Simulation summary

Compound, Symmetry, Functional, N(E) within ~0.2 eV of E_F [states/eV per atom]
Pt3Cu, P63/mmc, HSEsol+SOC, 0.587